First-principles data

Compound	System	Functional	Remark	Result
clean amorphous Al$_2$O$_3$	surface Al atom (bonded to 3 O, and to O of the adsorbate; 0.1 Å below the adsorbate-free surface's top heavy atom) beside reacted acetic acid (split into C2H3O2 (on Al) and H (on O)), adsorbed at an areal density of 0.90/nm²	HSE06 ΔSCF on r2SCAN+rVV10 geometries	one small patch, and a learned potential made the glass; its calibration, in a metal, may not carry over; other products may be lower	core-level Al 2p3/2 binding energy (from the vacuum level of the adsorbate-free surface, calibrated to one measured line) 79.79 eV
clean Al(111)	surface Al atom (bonded to 5 Al, and to O and N of the adsorbate; 0.4 Å above the adsorbate-free surface's top heavy atom) beside intact adsorbed N2O, adsorbed at an areal density of 0.91/nm²	RPBE ΔSCF on r2SCAN+rVV10 geometries	its lab check passed, but had no case like this; at best metastable, as a reacted form is lower	core-level Al 2p3/2 binding energy (from the Fermi level, calibrated to one measured line) 73.15 eV; core-level Al 2p3/2 binding-energy shift (relative to the substrate's own line) 0.51 eV
bare AlN (10-10) substrate	surface Al atom (bonded to 3 N, and to O of the adsorbate; level with the adsorbate-free surface's top heavy atom; Al-N 1.78 to 1.92 Å, Al-adsorbate O 1.82 Å) beside intact adsorbed W(CO)6, adsorbed at an areal density of 1.08/nm²	HSE06 ΔSCF on r2SCAN+rVV10 geometries	its lab check passed, but had no case like this; its calibration, in a metal, may not carry over; at best metastable, as a reacted form is lower; a bond of the surface opens	core-level Al 2p3/2 binding energy (from the vacuum level of the adsorbate-free surface, calibrated to one measured line) 77.48 eV
α-quartz SiO2(10-10) with 7.6 vicinal silanols per nm²	Al atom (bonded to 3 C, and to O of the surface) of intact adsorbed AlMe3, coverage 0.76 per nm²	HSE06 ΔSCF on r2SCAN+rVV10 geometries	its lab check passed, but had no case like this; its calibration, in a metal, may not carry over	core-level Al 2p3/2 binding energy (from the vacuum level of the adsorbate-free surface, calibrated to one measured line) 77.93 eV